First-principles data

Formula; Symmetry; Theory; Formation energy per atom [eV per atom]; lab value
CuAu-type NaBi; -; r²SCAN+rVV10; -0.39; formation enthalpy = -15.6 kcal/mol (298 K)
ordered Hg0.5Cd0.5Te; I-42d, No. 122; DFT-r2SCAN; -0.38; -
Cu3InTe4; I-42m, No. 121; r²SCAN+rVV10; -0.19; -
Mg8CrIr7F48; R-3; DFT-r2SCAN; -2.57; -